DFT results

## bare (111)-oriented copper surface, C atom (bonded to 3 H and In; one of 3 alike) of intact adsorbed InMe3, surface concentration Γ = 1.14 nm⁻²
PBEsol ΔSCF on r2SCAN+rVV10 geometries results
remark: not checked against measurements; at best metastable, as a reacted form is lower
C 1s core-level shift (CLS) referenced to C with 3 H and one In as bonded neighbors in the free TMIn molecule, corrected by adding the work function of the adsorbate-free surface: -1.87 eV

## α-cristobalite SiO$_{2}$(101) surface with 4.9 single silanol groups per nm², C atom (bonded to 3 H and N; one of 6 alike) of intact adsorbed Al(NMe2)3, surface concentration Γ = 0.61 nm⁻²
PBEsol ΔSCF on r2SCAN+rVV10 geometries results
remark: not checked against measurements; at best metastable, as a reacted form is lower
C 1s XPS chemical shift from C bound to 3 H and one N in gas-phase Al[N(CH3)2]3: -0.23 eV

## clean α-Al$_{2}$O$_{3}$(0001) surface, C atom (bonded to H, N and C; C-N 1.35 Å, C-C 1.40 Å) of intact adsorbed pyrrole, surface concentration Γ = 0.73 nm⁻²
HSE06 ΔSCF on r2SCAN+rVV10 geometries results
remark: not checked against measurements
core-level C 1s binding-energy shift (relative to C bonded to H, N and C in gaseous pyrrole): 0.26 eV

## Ru(0001), with a quarter layer of O in hcp hollows (2×2), C atom (bonded to 3 H and N; C-N 1.42 Å; one of 2 alike) of intact adsorbed ZrCp(NMe2)3, coverage 0.99 per nm²
RPBE ΔSCF on r2SCAN+rVV10 geometries results
remark: not checked against measurements
C 1s binding energy plus the adsorbate-free surface's work function, minus the 1s binding energy of C bonded to 3 H and N in gas-phase ZrCp(NMe2)3: -0.77 eV

## clean Si(100)-p(2×2) with buckled dimers, C atom (in C2H6N; bonded to 3 H and N; one of 2 alike) of the adsorbed product of the step SiMe3(NMe2) → SiMe3* + NMe2*, surface concentration Γ = 0.85 nm⁻²
PBEsol ΔSCF on r2SCAN+rVV10 geometries results
remark: not checked against measurements; the product may have lower forms
C 1s core-electron binding energy (CEBE) relative to that of C with 3 H and one N as bonded neighbours in the free Me3SiNMe2 molecule: -0.97 eV

## bare (111)-oriented rhodium surface, C atom (in C4H9S; bonded to 2 H, C and S) of reacted BuSH (split into C4H9S (on Rh) and H (on Rh)), surface concentration Γ = 1.01 nm⁻²
PBEsol ΔSCF on r2SCAN+rVV10 geometries results
remark: not checked against measurements; other products may be lower
core-level C 1s binding-energy shift (relative to C bonded to 2 H, C and S in gaseous BuSH, after adding the adsorbate-free surface's work function): -1.21 eV

## SiO$_{2}$-covered 4H-SiC(11$\bar{2}$0), C atom (bonded to 4 Si at 1.85 to 2.12 Å; 3.0 Å from the defect's centre; 5.2 Å into the 4H-SiC from the interface) at a C vacancy (charge -2; 3.8 Å into the 4H-SiC from the interface) in a stack
PBEsol ΔSCF on HSE06 geometries results
remark: atoms' shifts narrowly missed their lab check; one small model of the interface
C 1s XPS chemical shift from the mean binding energy in the defect-free 4H-SiC interior: -1.22 eV
C 1s binding energy shift due to initial-state effects, relative to the line averaged over the 4H-SiC interior before the defect is introduced: -1.02 eV
screening term in ΔE$_{B}$(C 1s), with the mean line inside the defect-free 4H-SiC taken as zero: -0.20 eV

## clean (100) facet of the cubic polymorph of TaN (distorted structure), C atom (in C4F2; bonded to F and C, and to N of the surface) of reacted hexafluorobutadiene (split into C4F2 (on N and Ta) and 4 × F (on Ta)), surface concentration Γ = 0.65 nm⁻²
PBEsol ΔSCF on r2SCAN+rVV10 geometries results
remark: not checked against measurements; the thin slab distorts; the surface is metastable, as it has a lower form; the slab is probably too thin, so it may be 0.4 eV off; other products may be lower
C 1s core-electron binding energy shift (ΔCEBE) from C attached to 2 F and another C in an isolated C$_{4}$F$_{6}$ molecule, with the adsorbate-free slab's work function added: -5.75 eV